First-principles data

compound, case, method, remark, result
"bare Si(100), with buckled dimers (p(2×2))", "P atom (bonded to 2 Si of the surface) of reacted PCl3 (split into P (on Si) and 3 × Cl (on Si)), coverage 0.85 per nm²", HSE06 ΔSCF on r²SCAN+rVV10 geometries, not checked against measurements; other products may be lower, phosphorus 2p3/2 core-electron binding energy shift (ΔCEBE) from P bonded to 3 Cl in gaseous PCl₃ -6.94 eV
bare Mo(110), "P atom (bonded to 4 Mo of the surface) of reacted PH3 (split into P (on Mo) and 3 × H (on Mo)), coverage 0.89 per nm²", PBEsol ΔSCF on r²SCAN+rVV10 geometries, not checked against measurements; other products may be lower, "P 2p3/2 chemical shift from phosphorus bonded to 3 H in the free PH₃ molecule, vacuum-referenced by adding the adsorbate-free surface's work function -4.07 eV"